Simulation summary

Calculations on Ti3In (space group No. 223) with LDA yield an E_form of -0.2 eV atom⁻¹.
With PBEsol, we obtain for Sr2CoCu (space group No. 160) an E_form of 0.2 eV atom⁻¹.
Calculations on TiNbZr4Zn6 (space group I4/mmm) with PBEsol yield an E_form of -0.2 eV atom⁻¹.
With BLYP, we obtain for La4In2O (space group No. 139) an E_form of -1.1 eV atom⁻¹.
With PBEsol, we obtain for GdIr (space group No. 194) an E_form of -0.7 eV atom⁻¹.
With WC, we obtain for Ga3AlP3N (space group No. 25) an E_form of -0.5 eV atom⁻¹.
Calculations on niobium dioxyfluoride (NbO2F) (space group No. 9) with LDA (remark: doubtful: it includes the strain energy of another functional's geometry) yield an E_form of -3.1 eV atom⁻¹.
With PBEsol, we obtain for CdAl4P4Te (space group No. 160) an E_form of -0.5 eV atom⁻¹.